Calculated properties

1. RbKAgNbO4 (I-4): SCAN+rVV10 formation energy -2.05 eV/atom
2. Hf4Mo (R-3m): DFT (r2SCAN) resistivity from phonons at 300 K (in the basal plane) 38.03 μΩ cm, resistivity from phonons at 300 K (along c) 36.55 μΩ cm, electron-phonon coupling constant λ 0.474, electrons' mean free path at 300 K 4.571 nm
3. TaVGe (I4/mmm): optB88-vdW (remark: doubtful: it includes the strain energy of another functional's geometry) energy relative to the P4/nmm structure 11.36 meV/atom
4. MoIr2Cu (P4/mmm): DFT (LDA) density of states within about 0.2 eV of the Fermi level 0.840 states/eV per atom, mean Fermi velocity 5.220 10⁵ m/s
5. PtPd2 (Cmcm), -3% uniaxial strain along [001]: LDA (VWN) density of states within about 0.2 eV of the Fermi level 1.903 states/eV per atom
6. HfSn2GeO8 (Imm2): hybrid DFT (HSE06) calculated band gap 3.55 eV
7. CdSiPBi (I2_12_12_1), -1.2% uniaxial strain along [010]: DFT (PBEsol) (remark: without LO-TO splitting) highest zone-center phonon frequency 412 cm-1
8. BaSr3Ca2O6 (C2/m): DFT (LDA) volume 16.0 Å³/atom
9. RbMgBiCl6 (P312): PET-OMAD-S (machine-learned potential) elastic constant C44 6.35 GPa, Poisson's ratio (Hill average) 0.328, longitudinal speed of sound in a polycrystal 2.700 km/s, transverse speed of sound in a polycrystal 1.367 km/s, elastic Debye temperature 144.1 K
10. Rh3PtGa2 (P2/m): DFT (PBEsol) elastic Debye temperature 377.0 K
11. Sn2Ge2Se2STe (Pm): DFT (LDA) hole mass (harmonic mean over directions) 0.310 m_e
12. Sc2C (Pnnm): optB86b-vdW formation energy -0.46 eV/atom